First-principles data

When CsTaMoSe2S2 (space group Pmm2) is calculated with DFT-HSE06, the computed least direct gap is 1.84 eV and the computed band gap with spin-orbit coupling is 1.66 eV.